When an inhibitor layer of hexafluoroacetylacetone (enol) (bound by Hhfac → C5HO2F6* + ½ H2) on bare TiN(100) slab (in-plane cell area 1.78 nm²) is calculated with r2SCAN+rVV10 (remark: this method missed its lab check on layers' densities and losses; its electronic state is in doubt; the full layer is bonded otherwise than a lone molecule), the reaction energy per newly adsorbed molecule as the surface density rises from 2.8 to 3.4 molecules/nm² is -0.37 eV.
We ran r2SCAN+rVV10 on a single W adatom on W(110) with Pt in a quarter of its top layer (remark: the added element's arrangement is assumed) and found that its ΔEex (exchange with a surface atom) is -1.710 eV.
When the reaction SiH2Cl* → SiHCl* + H* (decomposition of an adsorbed fragment; the group's H moves to a surface Si atom that is two bonds from its site, and its Si atom bonds to a surface Si atom that is bonded to its site) at two neighbouring rebonded atoms at a step's foot (Si-SiH2Cl and Si-Cl) on otherwise adsorbate-free Si(001)-(2×1) slab containing rebonded SB steps (in-plane supercell area 4.73 nm²) is calculated with RPBE//r2SCAN+rVV10 (remark: r2SCAN+rVV10 missed its lab check on barriers; a bare dimer is flat rather than buckled in some state; its electronic state is in doubt; the steps were kept buckled, though a level form with spins is lower in some methods), the energy barrier is 0.62 eV, the activation energy of the reverse reaction is 0.99 eV and the max(Ej − Ei) over all states i and later states j of the reaction path is 0.67 eV.
We ran r²SCAN on In-substituted wurtzite GaN (33.3% cation-site substitution) (film orientation (0001), biaxial strain +2%, one Ga₃₂In₁₆N₄₈ SQS, switching path: uniform, via layered hexagonal) (remark: the same calculation in r2SCAN+rVV10 missed its lab check; real films switch at far lower fields) and found that its intrinsic coercive field for forward switching, from the steepest slope of the energy path is 33.7 MV/cm and its intrinsic Ec from the steepest slope of the path (backward) is 34.1 MV/cm.
We ran LAK + Boltzmann transport with a constant relaxation time on B2 OsSi (r2SCAN-relaxed structure) (remark: the same calculation in r2SCAN missed its lab check on Hall coefficients for a constant mean free path; the mean Hall coefficient's sign depends on the scattering that is assumed) and found that its ordinary Hall coefficient R0 in the weak-field limit at 295 K (negative for electron-like carriers) is 1.44 ×10⁻¹⁰ m³/C.
When wurtzite AlN alloyed with Zn and Ta at 33.3% and 16.7% of the cation sites, respectively (unstressed, one Al₂₄Zn₁₆Ta₈N₄₈ SQS, uniform polarity inversion across the flat-layer hexagonal state) is calculated with r²SCAN (remark: the same calculation in r2SCAN+rVV10 missed its lab check; real films switch at far lower fields), the intrinsic coercive field for forward switching, from the steepest slope of the energy path is 14.4 MV/cm and the intrinsic Ec from the steepest slope of the path (backward) is 17.1 MV/cm.
We ran RPBE//rev-vdW-DF2 on breakdown of Mo(CO)₆* into Mo(CO)₅* and CO* on an Mo(110) surface carrying a preadsorbed H layer of 11.4 atoms per nm² (slab cell with a surface area of 1.75 nm²) (remark: the top lies below the separated reactants or products) and found that its forward barrier Ea,fwd, referenced to the adsorbed reactant is -0.04 eV, its Ea,app (from the gas-phase reactant) is -1.05 eV and its coverage-induced shift of the transition-state energy from its clean-surface value, both relative to the gas phase is 1.08 eV.
When TaCl5 adsorbed on bare InP(110) (coverage 0.68 per nm², intact) is calculated with r2SCAN+rVV10, the surface deformation energy is 0.27 eV, the adsorbate distortion energy is 0.86 eV, the interaction energy of the deformed adsorbate and surface is -2.94 eV, the non-local van der Waals contribution to the adsorption energy is -0.51 eV, the adsorption-induced change in zero-point energy is 0.00 eV and the highest harmonic wavenumber of the adsorbate is 381 cm^-1.
We ran PBE0-D3(BJ) on r2SCAN+rVV10 geometries on the reaction Si-O + H2O → Si-OH + H-O of one molecule with one Si-O bond in amorphous SiO_x network with stoichiometry x = 1.5 (represented by Si₄₄O₆₆) (attack at the Si of one SiO4 unit, 1.63 Å bond picked for low final-state energy, leaving O shared by 2 Si with a bridging angle of 153°) (remark: the same calculation in r2SCAN+rVV10 missed its lab check on reaction energies; the glass is a bond-switching model) and found that its ΔrE relative to the infinitely separated molecule and glass, negative if exoergic is -0.34 eV.
We ran HSE06 (partly with r2SCAN force constants) + T-matrix and Boltzmann transport on the Bᵢ defect in C (Fd3̄m, cubic) (-1 charge state, 1 × 10²⁰ defects per cm³, excluding phonon scattering by free carriers) (remark: the same calculation in r2SCAN missed its lab check on dopants that give free carriers; from a small supercell, whose images affect the defect strongly) and found that its mean phonon-defect scattering rate at 4 THz (force-constant perturbation only) is 0.29 ns⁻¹, its mean phonon-defect scattering rate at 6 THz (force-constant perturbation only) is 1.7 ns⁻¹, its mean phonon-defect scattering rate at 8 THz (force-constant perturbation only) is 7.6 ns⁻¹, its mean phonon-defect scattering rate at 12 THz (force-constant perturbation only) is 160 ns⁻¹, its mean phonon-defect scattering rate at 16 THz (force-constant perturbation only) is 130 ns⁻¹ and its mean phonon-defect scattering rate at 24 THz (force-constant perturbation only) is 130 ns⁻¹.
We ran HSE06 on C on O's site next to interstitial Cu in monoclinic HfO2 (P21/c) (in its lowest form at each charge) (remark: not checked against measurements) and found that its lowest principal value of the elastic dipole tensor for q = -1, EF = E_VBM (positive = expansive) is 11.2 eV, its elastic dipole P_mid (intermediate eigenvalue, positive for outward expansion of the crystal), charge -1, EF = VBM is 13.4 eV and its highest principal component of the elastic dipole tensor, P_max (charge state -1, Fermi level at the valence band maximum, positive for expansion of the host) is 21.3 eV.
When an In atom (bonded to 6 O; 2.68 Å from the defect) at interstitial H (charge +1; as a hydroxyl; nearest metals Zn at 2.2 Å, Zn at 2.4 Å, Zn at 2.5 Å, In at 2.6 Å and In at 2.7 Å) in amorphous indium-zinc oxide (1:1 In:Zn) is calculated with r²SCAN (remark: not checked against measurements; a learned potential made the glass; includes a lasting rearrangement of the glass; without the cell's charged background, about 0.2 eV higher per unit of positive charge; with the core hole its sign may differ), the In 1s binding energy shift in the initial-state approximation, relative to the In mean in the pristine film is -0.16 eV and the initial-state In 1s core-level shift (CLS) from the same atom's binding energy in the pristine structure is -0.08 eV.
We ran r²SCAN on an In atom (neighbours O at 2.10, 2.10, 2.10 and 2.26 Å; nearest metal Zn at 2.89 Å; 1.81 Å from the defect) with the most spin in its sphere at an O vacancy (charge +1; the missing O was bonded to 1 In and 3 Zn; nearest metals Zn at 1.7 Å, In at 1.8 Å, Zn at 2.2 Å, Zn at 2.7 Å and In at 3.2 Å) in amorphous In-Zn oxide (In:Zn = 1:2) (remark: a learned potential made the glass; it may ionize in a larger cell; this form is never the stable one in HSE06) and found that its s-orbital spin population in the atom's PAW sphere is 0.059 electrons, its on-site p spin magnetisation within the PAW radius is 0.039 electrons and its spin-up minus spin-down d occupation in the atom's PAW sphere is 0.010 electrons.
When the reaction SiCl3OCH(CH2N(CH3)2)(CH3)* → dmap* + SiCl3* on Ni/Si-terminated NiSi(111) (dmap: 1-dimethylamino-2-propoxide) is calculated with optB88-vdW//rev-vdW-DF2 (remark: the same calculation in rev-vdW-DF2 missed its lab check; it probably has a faster way to split; only an estimate, as no saddle converged), the forward barrier Ea,fwd, referenced to the adsorbed reactant is 1.14 eV and the Ea,app (from the gas-phase reactant) is -0.47 eV.
We ran RPBE//rev-vdW-DF2 on the reaction cyclo[C(O)CCHCH2CCHCHCH2]* + O* → cyclo[C(O)CCHCHCCHCHCH2]* + OH* on Rh(211) (remark: not checked against measurements) and found that its energy change of the surface reaction, each species adsorbed on its own is -0.27 eV.
When aluminum-doped Hf₀.₅Zr₀.₅O₂, monoclinic P21/c polymorph, 12.5% cation-site substitution, 3.12% of O sites vacant as compensation (-2% biaxial strain relative to the polar phase's (001) plane, lowest-energy orientation for this phase, one Hf₁₄Zr₁₄Al₄O₆₂ SQS cell) is calculated with r2SCAN+rVV10, the mean atomic charge of Al from Bader analysis is 2.60 e, the mean atomic charge of Hf from Bader analysis is 2.70 e, the mean atomic charge of Zr from Bader analysis is 2.67 e and the mean atomic charge of O from Bader analysis is -1.38 e.
We ran LDA on layered hexagonal (held flat) AlN with La on 16.7% of the cation sites (stress-free, one quasi-random Al40La8N48 cell) (remark: not checked against measurements) and found that its lattice parameter a is 3.437 Å and its lattice constant c is 4.400 Å.
We ran PBE0-D3(BJ) on the gas-phase reaction In(NEt2)3 + H2O → In(NEt2)2(OH) + HNEt2 (remark: not checked against measurements; the saddle lies below the separated products; the reactants first form a complex; the barrier from the reactants' complex may be much higher) and found that its single-step enthalpy barrier at 298 K from separated reactants is -55.0 kJ mol⁻¹ and its entropy change from separated reactants to the transition state of one step (298 K, 1 bar) is -170 J/(mol K).
When the reaction Mo(N(CH3)2)3(NH3)* → Mo(N(CH3)2)2(NH3)* + N(CH3)2* on Mo/N-terminated β-Mo2N(001) is calculated with optB88-vdW//rev-vdW-DF2 (remark: the same calculation in rev-vdW-DF2 missed its lab check), the forward barrier Ea,fwd, referenced to the adsorbed reactant is 0.15 eV.
We ran PBEsol on HSE06 geometries on a vacancy of P in zinc-blende GaP (F-43m) (charge -2, spin 1/2, about C2 symmetry, nucleus: P with 4 Ga at 2.34 to 2.39 Å, 4.49 Å from the atom with the most spin, mean of 2 alike) (remark: this charge is never the stable one) and found that its net spin within the atom's Voronoi cell is 0.025 electrons.
When polar orthorhombic (Pca21) Hf₀.₅Zr₀.₅O₂ with Ga on 12.5% of the cation sites and Ta on 12.5% of the cation sites (0 GPa, one Hf₁₂Zr₁₂Ga₄Ta₄O₆₄ quasirandom supercell, spatially uniform +P to −P switching, cross-plane oxygen motion through Pbcm) is calculated with LDA (remark: not checked against measurements), the ΔEsw (switching barrier) is 126.9 meV per formula unit, the energy of the polarization-reversed state with respect to the starting state, for a fixed dopant arrangement is 2.2 meV per formula unit and the c-axis spontaneous polarization, half the polarization change on switching is 76.4 μC cm⁻².
We ran vdW-DF2 on OH adsorbed on bare Ta(110) (coverage 0.81 per nm², intact) (remark: at best metastable, as a reacted form is lower in r2SCAN+rVV10) and found that its minimum O-Ta distance between adsorbate O and surface Ta is 2.28 Å.
When Ti(NMe2)4 adsorbed on bare C54-TiSi2(001) (molecular adsorption, coverage 0.64 nm⁻²) is calculated with r2SCAN+rVV10 (remark: partly dissociated, with a bond stretched by over 18%; the thin slab distorts; the surface is metastable, as it has a lower form), the surface deformation energy is 0.47 eV, the adsorbate distortion energy is 4.00 eV, the interaction energy of the deformed adsorbate and surface is -7.41 eV and the non-local van der Waals contribution to the adsorption energy is -1.06 eV.
We ran LAK ΔSCF on r2SCAN geometries on a Zn atom (neighbours O at 1.91, 1.91 and 2.06 Å; H at 1.64 Å; nearest metal Ga at 3.01 Å; 1.64 Å from the defect) at an O vacancy holding one H (charge -1; as H on metal; the missing O was bonded to 3 In and 1 Zn; nearest metals Ga at 1.7 Å, In at 1.7 Å, In at 2.5 Å, In at 2.9 Å and Zn at 3.2 Å) in a-InGaZnO (In:Ga:Zn = 4:1:1) (remark: not checked against measurements; a learned potential made the glass; metals trap two of the electrons, and in HSE06 such forms are almost never as stable as charge +1; without the cell's charged background, about 0.2 eV higher per unit of positive charge) and found that its zinc 2p core-level binding energy minus its mean value in the film without defects is -0.41 eV.
When the aqueous cleavage of the Si-O bond of Si(OH)2-O in the ring Si(OH)2O(SiH2O)4 (a cluster model of SiO2) by F⁻ (3 further explicit waters, etchant at 1 mol/L, associative path) is calculated with r2SCAN-D4/SMD//B3LYP-D4 (remark: this method missed its lab check), the relative Gibbs energy of the pre-reactive complex (25 °C, separated reactants as zero) is -0.3 kJ mol⁻¹, the G(TS1) − G(separated reactants) for Si–F formation at 25 °C is 15.9 kJ mol⁻¹, the relative Gibbs energy of the intermediate adduct (25 °C, separated reactants taken as zero) is 11.4 kJ mol⁻¹, the G(TS2) − G(separated reactants) for the Si–O bond-breaking step at 25 °C is 45.9 kJ mol⁻¹ and the ΔGPC relative to isolated reactants (T = 25 °C) is 13.8 kJ mol⁻¹.
When the CoH(PF₃)₄ adsorbate on Co(0001) is calculated with detailed balance with unit sticking on optB88-vdW//rev-vdW-DF2 (remark: the same calculation in rev-vdW-DF2 missed its lab check on binding energies), the lg(k_des/s⁻¹) at T = 200 °C is 9.9, the lg(k_des/s⁻¹) at T = 300 °C is 11.1 and the lg(k_des/s⁻¹) at T = 400 °C is 12.0.
We ran r2SCAN+rVV10 on wurtzite Al₀.₇₅Sc₀.₂₅N alloyed with Zn and Si at 2.08% and 2.08% of the cation sites, respectively (fully relaxed, single Al₃₄Sc₁₂SiZnN₄₈ SQS, single domain) (remark: this method missed its lab check) and found that its piezoelectric coefficient d33 is 13.6 pm/V, its piezoelectric coefficient d31 is -5.1 pm/V, its piezoelectric coefficient d15 is -2.8 pm/V and its effective thin-film piezoelectric constant d33,f, clamped in plane, along c is 8.40 pm/V.
When the CsCl-type RuAl(110) / about 5 Å of melt-quenched TaN / CsCl-type RuAl(110) junction (lowest-energy of 3 small samples, layers listed bottom to top, close-packed rows parallel) is calculated with PBEsol + Landauer transport (remark: the same calculation in r2SCAN missed its lab check on sharp joins of pure metals; a learned potential made the glass; the film has reacted with the leads), the ASR (area-specific resistance) is 3.53 fΩ m², the mean electron reflection probability is 82.8 % and the Landauer–Büttiker conductance per unit area is 0.2344 ×10¹⁵ S/m².
When the gas-phase dissociative ionization e⁻ + ReMe → Re⁺ + CH3 + 2 e⁻ is calculated with ωB97M-V//ωB97X-D3(BJ) (remark: not checked against measurements; unsure, as CCSD(T) disagrees), the thermochemical threshold at 0 K is 10.01 eV.
We ran ωB97X-D3(BJ) on the abstraction reaction GeCl₂ + CH₃ → GeCl + CH₃Cl in the gas phase and found that its entropy change of the reaction at 298 K and 1 bar is -10.8 J/(mol K) and its ΔZPVE from reactants to products is 18.6 kJ mol⁻¹.
We ran transition-state theory on ωB97M-V//r2SCAN+rVV10 on dicarbonyl(cyclopentadienyl)(ethyl)ruthenium adsorbed on amorphous SiO₂ with 4.1 OH/nm² (1.45 nm² supercell, gas pressure 10 Pa) (remark: not checked against measurements; one patch of a glass that a learned potential made; the slab has a lower form) and found that its log₁₀ of the equilibrium fractional surface coverage of the undissociated molecule at 250 °C, reactions excluded is -6.2.
We ran r2SCAN on r2SCAN+rVV10 geometries on one Cl2 molecule in P-doped amorphous SiO2 (PSG) with eight Si atoms for every P atom (simulation cell Si₃₂P₄O₇₄) (most favorable site in one cell, center to nearest glass atom 2.92 Å before insertion, shortest contact after insertion 2.89 Å for Cl–O) (remark: not checked against measurements; the glass is a bond-switching model) and found that its gas insertion energy E_ins (w.r.t. the free gas, negative for binding) is 0.00 eV.